Calculated properties

1. adsorbate-free Ti (0001) facet, surface Ti atom (bonded to H and 9 Ti; 0.1 Å below the adsorbate-free surface's top heavy atom) beside reacted EtOH (split into C2H5O (on Ti) and H (on Ti)), surface concentration Γ = 0.84 nm⁻²: RPBE ΔSCF on r²SCAN+rVV10 geometries (remark: its lab check passed, but had no case like this; other products may be lower) Ti 2p3/2 core-level binding energy relative to E_F (calibrated against one experimental peak) 453.63 eV, Ti 2p3/2 BE shift from the substrate signal -0.10 eV